Computed values

Calculations on MgPdAg (space group P4mm) with PBEsol yield a bulk resistivity at room temperature of 4.0 μΩ·cm.